{"compound": "Cs2RbRhF6", "space_group": "R-3", "method": "PBEsol", "remark": "without LO-TO splitting", "ω_max(Γ) [cm-1]": 533}
{"compound": "orthorhombic Ba4P2O", "space_group": "Cmce, No. 64", "system": "-0.5% biaxial strain in the (001) plane", "method": "r2SCAN", "remark": "without LO-TO splitting", "ω_max(Γ) [cm-1]": 386}
{"compound": "rhombohedral Al4In3P7", "space_group": "R3m, No. 160", "system": "+1.2% uniaxial strain along [1-100]", "method": "r2SCAN", "remark": "without LO-TO splitting", "ω_max(Γ) [cm-1]": 469}
{"compound": "monoclinic NbLaBa2O6", "space_group": "C2/m, No. 12", "system": "+1% uniaxial strain along [100]", "method": "PBEsol", "remark": "without LO-TO splitting", "ω_max(Γ) [cm-1]": 750}